When a C atom (bonded to 3 H and C; one of 2 alike) of intact adsorbed ZnEt2 on clean (111) surface of copper (coverage = 0.67/nm2) is calculated with RPBE ΔSCF on r²SCAN+rVV10 geometries (remark: not checked against measurements; at best metastable, as a reacted form is lower), the C 1s CLS (reference: C bonded to 3 H and C in gas-phase Et2Zn, work function φ of the adsorbate-free surface added) is -1.57 eV.

We ran r²SCAN on HSE06 geometries on Ge on Zr's site next to Ge on Zr's site in monoclinic ZrO2 (P21/c) (charge -1, spin 1/2, about C1 symmetry, nucleus: O with 1 Ge at 1.83 Å and 2 Zr at 2.11 to 2.18 Å, 1.83 Å from the atom with the most spin) (remark: this charge is never the stable one; in a test radical the isotropic part was over 25% off the all-electron value) and found that its ¹⁷O isotropic hyperfine coupling constant is -50.8 MHz and its anisotropic ¹⁷O hyperfine coupling constant b (A∥ = a + 2b) is -11.1 MHz.

When a random distribution of Cl on the Co sublattice of cubic cobalt disilicide (CoSi2) (Fm-3m, #225) (17% of Co sites, equivalent to 5.8 per 100 total lattice sites) is calculated with DFT (PBEsol) (remark: many defects may have changed form on relaxing; not fully relaxed), the Fermi-level DOS per atom is 0.23 states/(eV atom).

When F⁻-induced Si–Si bond scission in the silicon model cluster SiF3–Si(OH)3 in water (3 extra explicit H2O, [etchant] = 1 M, associative pathway) is calculated with LC-ωPBE-D3(BJ)/SMD//B3LYP-D4 (remark: this method missed its lab check; the change with temperature is unreliable), the common logarithm of the transition-state theory (TST) rate per bond per second in 1 molar etchant at 80 °C is -4.4.

When a Zn atom (bonded to 4 O; 2.37 Å from the defect) at interstitial H (charge +1; as a hydroxyl; nearest metals Zn at 2.4 Å, Zn at 2.4 Å, Zn at 2.5 Å, Ga at 2.6 Å and Zn at 2.6 Å) in amorphous In-Ga-Zn oxide (In:Ga:Zn = 1:3:6) is calculated with DFT (r2SCAN) (remark: such values missed their lab check; a learned potential made the glass), the ⁶⁷Zn quadrupole coupling C_Q (eQV_zz/h) is 26.2 MHz and the EFG tensor asymmetry is 0.77.

When La on Hf's site next to N on O's site in HfO2 (Pca21) (in its lowest form at each charge) is calculated with DFT (r2SCAN) (remark: its two charges lie on unlike sites or axes; not checked against measurements), the (+/0) thermodynamic transition level above the valence band edge is 1.16 eV, the rate of change with pressure of ET − EV for the (+1/0) level is -8 meV/GPa and the d[EC − ε(+1/0)]/dP is 19 meV/GPa.

When a Mg interstitial (Mg_i) in cubic ordered In0.25Al0.75As (P-43m, #215) (ordered alloy) is calculated with hybrid DFT (HSE06), the shortest Mg–As bond length, q = +2 is 2.56 Å.

When the O vacancy next to N at the O position (VO–NO) in sapphire (aluminium oxide) (M_tot = 1 μ_B at q = +2, M_tot = 0 μ_B at q = +1, metastable state at q = +1) is calculated with HISS (remark: such values missed their lab check), the reorganization energy in charge state +2, from the optimized geometry of charge state +1 is 1.66 eV, the Huang–Rhys factor on the q = +2 potential energy surface, starting from the q = +1 structure is 25, the effective mode energy in charge state +2, one-dimensional +2/+1 configuration coordinate is 59 meV, the reorganization energy in charge state +1, from the optimized geometry of charge state +2 is 1.70 eV, the Huang–Rhys factor on the q = +1 potential energy surface, starting from the q = +2 structure is 24 and the effective mode energy in charge state +1, one-dimensional +2/+1 configuration coordinate is 64 meV.

When Co at the Σ9 (114)[1-10] symmetric tilt grain boundary in fcc Rh (substitutional at Rh site, 0.82 solute atoms/nm²) is calculated with PBEsol + Landauer transport (remark: the same calculation in r2SCAN missed its lab check on pure metals' clean boundaries; what a magnetic solute adds depends strongly on the functional; may not be converged), the spin-up specific resistance is 0.872 fΩ m² and the RA_↓ is 0.853 fΩ m².

When a C dangling bond (backed by three C) near the interface of SiO2 on diamond(111) (0.7 Å into the diamond from interface 1, total charge 0, reaction: C• + H2 → C-H + H) is calculated with HISS (remark: one path at one site in one model; not checked against measurements), the energy of the reaction-path starting point relative to the neutral dangling bond and H2 at infinite separation is 0.08 eV, the transition-state energy relative to the isolated neutral dangling bond and gas-phase H2 is 0.69 eV, the EFS relative to neutral DB + H2(g) is 0.03 eV and the total-energy change from separated reactants to separated products is -0.03 eV.

When reacted SiBr4 (split into BrSi (on Co) and 3 × Br (on Co)) on clean (0001) surface of cobalt (coverage = 1.19/nm2) is calculated with r²SCAN on r²SCAN+rVV10 geometries (remark: other products may be lower), the adsorbate-modified work function is 4.85 eV.

When in-plane Te_Se + V_Se pair in a suspended 2H-WSe2 monolayer is calculated with hybrid DFT (HSE06), the stable defect charge q (EF = midgap) is 0.00 e, the highest accessible stable charge state q is 0.00 e and the smallest stable q (signed) is -1 e.

We ran DFT (PBEsol) on Nb4 cluster adsorbed on the bare TiN(111) surface with Ti termination (most stable configuration found, no reaction with the surface) (remark: the same calculation in r2SCAN+rVV10 missed its lab check; includes a change of the slab's own moment; the program warned about an electronic state; the slab's magnetism may be an artefact) and found that its per-atom atomisation energy of the adsorbed cluster into gas-phase atoms, leaving the clean slab is 6.93 eV.

When Li at the Ga position next to Hf at the Ga position (LiGa–HfGa) in β-gallia (charge +1, spin 1, on the Ga site with 4 O at a mean 1.84 Å and the Ga site with 6 O at a mean 2.00 Å, about C1 symmetry, nucleus: Ga with 6 O at 1.92 to 2.09 Å, 2.02 Å from the atom with the most spin) is calculated with PBEsol on HSE06 geometries, the e²qQ/h for ⁶⁹Ga is 10.8 MHz and the atomic spin population (Voronoi partitioning) is -0.005 electrons.

When the product complex for the gas-phase protonolysis reaction RhF6 + HCOOH → Rh(HCOO)F5 + HF (2S + 1 = 4) is calculated with ωB97M-V//ωB97X-D3(BJ) (remark: not checked against measurements), the H(298 K) − ΣH(free reactants, 298 K) is -128.5 kJ mol⁻¹.

When a single S atom interacting with a perfect free-standing monolayer of 1H-MoS2 is calculated with r²SCAN+rVV10 (remark: barely checked against measurements), the E(host) + E(free atom) − E(host + atom) at the lowest-energy site is 2.00 eV.

When vacant O site near the boundary between HfO2 and GaN(0001) (interface 1, GaN (0001) (Ga face)/amorphous HfO2, d = 0.8 Å into the HfO2, site bonded to 1 Ga + 2 Hf atoms) is calculated with HISS (remark: one site in one model; includes a wider rearrangement of the stack; not converged with the cell's size; a lower structure may be missing; the same calculation in HSE06 missed its lab check), the U_eff (q = +1) is 0.02 eV.

When IrF* dissociation to Ir* and F* on Ir(111) at a preadsorbed Si coverage of 16.5 nm⁻² (cell cross-section 1.03 nm^2) is calculated with rev-vdW-DF2 (remark: this method missed its lab check on clean surfaces' barriers; the surface itself rearranges; the layer rearranges into a lower form than its reference; the layer has a lower arrangement that the search missed; counts from the reactant's rearranged layer; the top may be too high, as its layer is in a higher form than the reactant's; the layer is metastable), the barrier height from the adsorbed reactant to the transition state is 0.31 eV.

When an unsupported nanowire of diameter 0.84 nm with its axis along [0001], made of trigonal intermetallic Ni2Al3 (P-3m1, #164) (20-atom Al12Ni8 repeat unit) is calculated with RPBE on rescaled r²SCAN geometries, the Fermi-level DOS per atom is 0.798 states/(eV atom).

We ran RPBE//r²SCAN+rVV10 on the reaction O(surface) + Cl2(g) → 2 Cl(surface) + 1/2 O2(g) on previously adsorbate-free (110) face of rutile-structure GeO2 in which 2 chlorine atoms take the place of each of 3.7 oxygen atoms per nm² (1.07 nm^2 surface supercell) (remark: not checked against measurements; sensitive to the slab's thickness) and found that its mean reaction energy between zero coverage and this coverage is 0.67 eV.

We ran ωB97M-V/SMD//B3LYP-D4 on the aqueous oxidation of the Si-B bond of SiH2(OH)-BH3⁻ (a cluster model of boron-doped silicon) by H2SO5 (3 further explicit waters, etchant at 1 mol/L, its parts already together, multistep oxidation) (remark: this method missed its lab check) and found that its ΔG(separated reactants → product complex) at 25 °C is -495.1 kJ mol⁻¹.

When N_P at the P core of the 90° Shockley partial dislocation in cubic indium(III) phosphide (InP) (F-43m, #216) (Burgers vector 1/6⟨112⟩, line along ⟨110⟩, glide plane (111), core structure: glide set, with the double-period reconstruction, one defect per 16.7 Å of line) is calculated with HSE06 on r²SCAN geometries (remark: not checked against measurements), the ground-state charge of the core-segregated defect with EF at the middle of the band gap is 0.00 e, the ground-state charge of the defect in bulk material away from the dislocation, EF at the middle of the band gap is 0.00 e and the 0/-2 charge-state transition energy at the dislocation core, referenced to the bulk valence band edge is 1.26 eV.

When an O atom (bonded to 1 In, 1 Ga and 2 Zn; 3.87 Å from the defect) at interstitial H (charge +1; as a hydroxyl; nearest metals Zn at 2.4 Å, Zn at 2.6 Å, Ga at 2.6 Å, In at 2.8 Å and Ga at 2.8 Å) in amorphous InGaZnO_x (In/Ga/Zn molar ratio 1/1/2) is calculated with HSE06 on r²SCAN geometries (remark: such values missed their lab check; a learned potential made the glass), the electric quadrupole coupling constant C_Q of the O-17 nucleus is 3.53 MHz.

We ran r²SCAN on HSE06 geometries on Pd at the Ga position (PdGa) in zinc blende gallium(III) arsenide (F-43m, #216) (charge 0, spin 3/2, about Td symmetry, nucleus: Ga with 4 As at 2.45 Å, 8.01 Å from the atom with the most spin, mean of 12 alike) (remark: the ground state is unsure) and found that its atomic spin population (Voronoi partitioning) is 0.007 electrons.

We ran G0W0@ωB97X-D3(BJ)//ωB97X-D3(BJ) on gaseous IrH (name: iridium monohydride) (remark: not checked against measurements) and found that its EB of occupied level 7 (numbered from the HOMO, degenerate levels grouped) is 12.5 eV.

We ran DFT (PBEsol) on PbGeSSe in SnS-type monolayer form, Ge and S up, Pb and Se down (structural relaxation initialized in a polar state) (remark: not checked against measurements) and found that its VBM energy with the top-side vacuum level set to zero is -5.179 eV and its CBM vs. vacuum (top surface) is -4.199 eV.

When the product complex of the gas-phase abstraction TaH3Cp2 + Br → TaH2Cp2 + HBr (multiplicity = 2) is calculated with PW6B95-D3(BJ)//ωB97X-D3(BJ) (remark: not checked against measurements; strong spin-orbit coupling is left out), the H(298 K) − ΣH(free reactants, 298 K) is -133.2 kJ mol⁻¹.

We ran PBE0-D3(BJ)//ωB97X-D3(BJ) on the gas-phase protolysis Ni(acac)2 + HN(CH3)2 → Ni(N(CH3)2)(acac) + Hacac (Hacac: acetylacetone (enol), acac: acetylacetonate) (remark: the same calculation in ωB97M-V missed its lab check on transition metals' reaction enthalpies; a ground state's spin is unsure) and found that its enthalpy of reaction at 298 K is 104.1 kJ mol⁻¹.

When an O atom (bonded to 1 In and 2 Ga at 1.86 to 2.06 Å) in indium gallium oxide (amorphous, 1 In per 2 Ga) (quenched structure 6, no defects) is calculated with LAK on r²SCAN geometries (remark: such values missed their lab check; a learned potential made the glass), the electric quadrupole coupling constant C_Q of the O-17 nucleus is 4.83 MHz.

When polar orthorhombic HfO2 (space group 29) with cation-site La at 6.25% and compensating O vacancies on 1.56% of the O sublattice ((111) thin film, in-plane biaxial strain +2%, one Hf30La2O63 quasirandom supercell, homogeneous ferroelectric switching along the Pbcm path in which O²⁻ penetrates the cation planes) is calculated with HSE06 on r²SCAN+rVV10 geometries (remark: not checked against measurements), the activation barrier for ferroelectric switching is 186.2 meV per formula unit.

We ran CCSD(T)//ωB97X-D3(BJ) on the gas-phase dissociative ionization e⁻ + Se(NHMe)(NEtMe) → Se(NHMe)⁺ + NEtMe + 2 e⁻ (remark: not checked against measurements) and found that its minimum energy thermochemically required for the reaction at 0 K is 9.90 eV.

We ran r²SCAN+rVV10//rev-vdW-DF2 on Cu(P(CH3)3)(acac) adsorbed on Al-terminated θ-CuAl2(001) precovered with 5.5 CH3 per nm² (1.83 nm² cell, acac: acetylacetonate) (remark: the same calculation in rev-vdW-DF2 missed its lab check on clean surfaces; the surface itself rearranges; the layer rearranges into a higher form than its reference, and a lower one may exist; it may split as it lands; a bond is so stretched that an adsorbate may be little more than its pieces; the clean surface was searched harder than the layer) and found that its adsorption energy relative to that on the clean surface (positive = destabilized) is 0.65 eV.